Computed values

Task: estimate the HSE result for the Mg_Hf–Zr_Hf pair in baddeleyite-type hafnium(IV) oxide (remark: the host may rearrange around Mg_Hf–Zr_Hf(+1); a lower state of Mg_Hf–Zr_Hf(+1) may be missing; the host may rearrange around Mg_Hf(+1)).
Answer: binding energy (positive if they attract) (Mg_Hf(+1) + Zr_Hf(0) → Mg_Hf–Zr_Hf(+1)) 0.21 eV

Task: estimate the HSE result for the C_Si–F_i pair in α-quartz silicon(IV) oxide (space group P3221) (remark: some electrons of C_Si–F_i(-3) may be the host's own; C_Si–F_i(-3) may not be converged; C_Si–F_i can rearrange into a lower defect; some electrons of C_Si(-2) may be the host's own; the host may rearrange around C_Si(-2); F_i can rearrange into a lower defect).
Answer: binding energy (positive if they attract) (Fermi level at the conduction band's bottom) -0.70 eV

Task: estimate the HSE result for the Hf_Zr–Mg_Zr pair in baddeleyite (zirconium(IV) oxide).
Answer: binding energy (positive if they attract) (Fermi level at mid-gap) 0.03 eV, binding energy (positive if they attract) (Fermi level at the conduction band's bottom) 0.03 eV and binding energy (positive if they attract) (between neutral defects) 0.00 eV

Q: What does PBE0 give for Si on Al's site next to Ti on Al's site in α-Al2O3 (space group R-3c)?
A: The binding energy (positive if they attract) (Si_Al(+1) + Ti_Al(+1) → Si_Al–Ti_Al(+2)) is -0.36 eV, the binding energy (positive if they attract) (Si_Al(+1) + Ti_Al(0) → Si_Al–Ti_Al(+1)) is 0.12 eV, the binding energy (positive if they attract) (Si_Al(+1) + Ti_Al(-1) → Si_Al–Ti_Al(0)) is 0.56 eV and the binding energy (positive if they attract) (Si_Al(-1) + Ti_Al(-1) → Si_Al–Ti_Al(-2)) is 0.22 eV.

Q: What does PBE0 give for the Al_Hf–Ga_Hf pair in monoclinic ordered Hf0.5Zr0.5O2 (space group Pc) (modeled as an ordered alloy) (remark: some electrons of Al_Hf–Ga_Hf(-4) may be the host's own; Al_Hf–Ga_Hf(-4) may not be converged; some electrons of Ga_Hf(-3) may be the host's own; the host may rearrange around Ga_Hf(-3))?
A: The binding energy (positive if they attract) (Al_Hf(-1) + Ga_Hf(-3) → Al_Hf–Ga_Hf(-4)) is 0.26 eV.

Q: What does r²SCAN give for C on N's site next to Ge on Ga's site in wurtzite GaN (space group P63mc)?
A: The binding energy (positive if they attract) (C_N(0) + Ge_Ga(+1) → C_N–Ge_Ga(+1)) is 0.41 eV and the binding energy (positive if they attract) (C_N(-1) + Ge_Ga(+1) → C_N–Ge_Ga(0)) is 0.96 eV.